crystal, space group, case, theory, remark, ordinary Hall coefficient R_0 at 295 K in a weak field parallel to a (negative for electron-like carriers) [×10⁻¹⁰ m³/C], "ordinary R_H (B ∥ b, B → 0, 295 K) [×10⁻¹⁰ m³/C]", normal Hall coefficient at 295 K in a weak magnetic field parallel to c (negative for n-type conduction) [×10⁻¹⁰ m³/C], direction-averaged ordinary low-field Hall coefficient R_H at 295 K (negative for electrons) [×10⁻¹⁰ m³/C]
Pd3Te2, Cmcm, "r2SCAN structure, axes a < c < b", r2SCAN + spin-orbit coupling + Boltzmann transport with a constant mean free path, the same calculation in r2SCAN missed its lab check; a component's sign depends on the scattering that is assumed; so anisotropic that a polycrystal's value can lie far from the mean, 2.46, 0.252, 1.95, 1.55